1. bare (10$\bar{1}$0) facet of hexagonal wurtzite ZnO, surface O atom (bonded to H and 3 Zn; level with the adsorbate-free surface's top heavy atom) beside reacted acetic acid (split into C2H3O2 (on Zn) and H (on O)), adsorbate coverage of 0.75 per nm²: r²SCAN ΔSCF on r²SCAN+rVV10 geometries (remark: other products may be lower) BE(O 1s) relative to E$_{vac}$ of the surface prior to adsorption (single-line experimental calibration) 537.63 eV, O 1s chemical shift referenced to the substrate's own O 1s line 2.16 eV, O 1s initial-state shift vs. the substrate line 1.04 eV, O 1s XPS shift due to final-state effects, measured from the substrate's own peak 1.12 eV
2. α-cristobalite SiO$_{2}$(101) slab with single (Q3) silanols at a coverage of 4.9 nm⁻², surface O atom (bonded to Si, and to Zr of the adsorbate; 0.4 Å below the adsorbate-free surface's top heavy atom) beside the adsorbed product of the step O-Zr(NMe2)3* + O3 → O-Zr(NMe2)2(NMeCH2-OOOH)* (earlier: Zr(NMe2)4 binds at O-H and loses NMe2 as HNMe2), adsorbate coverage of 0.61 per nm²: PBEsol ΔSCF on r²SCAN+rVV10 geometries (remark: its lab check passed, but had no case like this; the product may have lower forms) BE(O 1s) relative to E$_{vac}$ of the surface prior to adsorption (single-line experimental calibration) 536.38 eV, O 1s chemical shift referenced to the substrate's own O 1s line -1.56 eV
3. OH-terminated m-ZrO$_{2}$($\bar{1}$11) (4.5 bridging OH nm⁻²), surface O atom (bonded to H and 2 Zr, and to Si of the adsorbate; 0.2 Å above the adsorbate-free surface's top heavy atom) beside intact adsorbed trisilylamine, adsorbate coverage of 0.75 per nm²: PBEsol ΔSCF on r²SCAN+rVV10 geometries (remark: its lab check passed, but had no case like this) BE(O 1s) relative to E$_{vac}$ of the surface prior to adsorption (single-line experimental calibration) 536.83 eV, O 1s chemical shift referenced to the substrate's own O 1s line 2.00 eV
4. hydroxylated ($\bar{1}$11) surface of monoclinic HfO$_{2}$ (2.3 terminal OH/nm², 2.3 bridging OH/nm², 2.3 H$_{2}$O/nm²), O atom (bonded to H and C; donating an H bond to O) of intact adsorbed acetic acid, adsorbate coverage of 0.76 per nm²: HSE06 ΔSCF on r²SCAN+rVV10 geometries (remark: its lab check passed, but had no case like this; at best metastable, as a reacted form is lower) BE(O 1s) relative to E$_{vac}$ of the surface prior to adsorption (single-line experimental calibration) 538.09 eV, O 1s chemical shift referenced to the substrate's own O 1s line 3.36 eV